Crystal & Space group & Functional & Result \\
\hline
Ca2MgTeO6 & No. 12 & r2SCAN & average Bader volume of Ca 11.8 Å^3; average Bader volume of Mg 4.5 Å^3; average Bader volume of Te 8.1 Å^3; average Bader volume of O 13.5 Å^3 \\
HfTiPt6 & P4/mmm & r2SCAN & average Bader volume of Hf 11.3 Å^3; average Bader volume of Ti 8.9 Å^3; average Bader volume of Pt 17.4 Å^3 \\
LiCe2N3 & No. 71 & r2SCAN & average Bader volume of Li 4.0 Å^3; average Bader volume of Ce 17.0 Å^3; average Bader volume of N 17.4 Å^3 \\
Pd2Se3 & No. 12 & r2SCAN & average Bader volume of Pd 18.5 Å^3; average Bader volume of Se 22.7 Å^3 \\
Cs6Au2HCl3 & No. 12 & r²SCAN+rVV10 & average Bader volume of Cs 40.6 Å^3; average Bader volume of Au 49.1 Å^3; average Bader volume of H 25.0 Å^3; average Bader volume of Cl 39.6 Å^3 \\
YbCo4P12 & Im-3 & r2SCAN & average Bader volume of Yb 14.1 Å^3; average Bader volume of Co 10.2 Å^3; average Bader volume of P 14.9 Å^3 \\
CsCr3S5 & No. 12 & r2SCAN & average Bader volume of Cs 32.8 Å^3; average Bader volume of Cr 9.7 Å^3; average Bader volume of S 24.0 Å^3 \\
VSb2 & No. 12 & r2SCAN & average Bader volume of V 11.8 Å^3; average Bader volume of Sb 25.6 Å^3 \\
CoGa2Cl8 & No. 15 & r²SCAN+U+rVV10 & average Bader volume of Co 10.6 Å^3; average Bader volume of Ga 10.9 Å^3; average Bader volume of Cl 30.0 Å^3 \\
PbScO2F & P4mm & r2SCAN & average Bader volume of Pb 22.5 Å^3; average Bader volume of Sc 8.5 Å^3; average Bader volume of O 14.3 Å^3; average Bader volume of F 13.3 Å^3 \\
MgIn2 & Cmcm & r2SCAN & average Bader volume of Mg 8.9 Å^3; average Bader volume of In 31.9 Å^3 \\
MgNi4Al3 & No. 123 & r2SCAN & average Bader volume of Mg 5.5 Å^3; average Bader volume of Ni 18.9 Å^3; average Bader volume of Al 5.8 Å^3 \\
Ni6Sb & No. 166 & r2SCAN & average Bader volume of Ni 11.0 Å^3; average Bader volume of Sb 15.8 Å^3 \\
CoRh5Ir6 & No. 71 & r2SCAN & average Bader volume of Co 9.6 Å^3; average Bader volume of Rh 13.0 Å^3; average Bader volume of Ir 15.1 Å^3 \\
LaPdAgIn & No. 160 & r2SCAN & average Bader volume of La 23.0 Å^3; average Bader volume of Pd 23.7 Å^3; average Bader volume of Ag 24.0 Å^3; average Bader volume of In 23.4 Å^3 \\
Ga2Po5 & No. 87 & r²SCAN+rVV10 & average Bader volume of Ga 18.9 Å^3; average Bader volume of Po 40.1 Å^3 \\
LaPd2H3 & Cc & r2SCAN & average Bader volume of La 21.7 Å^3; average Bader volume of Pd 19.5 Å^3; average Bader volume of H 6.2 Å^3 \\
Rb3RuH7 & No. 42 & r2SCAN & average Bader volume of Rb 27.7 Å^3; average Bader volume of Ru 17.5 Å^3; average Bader volume of H 9.9 Å^3 \\
La3HfSe6 & No. 58 & r²SCAN+rVV10 & average Bader volume of La 21.6 Å^3; average Bader volume of Hf 13.9 Å^3; average Bader volume of Se 30.4 Å^3 \\
Ca3Rh4Ga4 & No. 217 & r2SCAN & average Bader volume of Ca 14.8 Å^3; average Bader volume of Rh 23.0 Å^3; average Bader volume of Ga 20.6 Å^3 \\
Ca2CrNbO6 & No. 14 & r²SCAN+U & average Bader volume of Ca 11.4 Å^3; average Bader volume of Cr 7.6 Å^3; average Bader volume of Nb 8.7 Å^3; average Bader volume of O 12.6 Å^3 \\
Ti3Mo3Ga2 & No. 25 & r2SCAN & average Bader volume of Ti 11.2 Å^3; average Bader volume of Mo 18.6 Å^3; average Bader volume of Ga 17.3 Å^3 \\
Rb4CuHg3F12 & No. 139 & r²SCAN+U & average Bader volume of Rb 26.3 Å^3; average Bader volume of Cu 9.3 Å^3; average Bader volume of Hg 17.5 Å^3; average Bader volume of F 15.5 Å^3 \\
ZrNb2Sb & Cmcm & r2SCAN & average Bader volume of Zr 17.0 Å^3; average Bader volume of Nb 18.1 Å^3; average Bader volume of Sb 28.1 Å^3 \\